First-principles data

r2SCAN run on Sc5As4Te in Immm finished: normalized first moment of the occupied Te 5s projected density of states about EF = -12.65 eV, 5p orbital population per Te atom (occupied states) = 4.6, normalized first moment of the occupied Te 5p projected density of states about EF = -4.25 eV
r2SCAN run on Ga4PdRh3 in Pmmm finished: real part of the dielectric constant at a wavelength of 633 nm = 0.20, imaginary part of the dielectric function at 633 nm = 12